Calculated properties

crystal  symmetry  theory  unscreened Drude ħω_p [eV]  lowest of the three principal unscreened plasma energies [eV]  lowest-energy plasmon [eV]  α_s (opaque sample) [%]  daylight transmission at 10 nm thickness [%]  spectral extent of optical hyperbolicity [eV]
AlAuV2  P4/mmm  DFT (r2SCAN)  3.89  3.09  14.78  48  19  0.00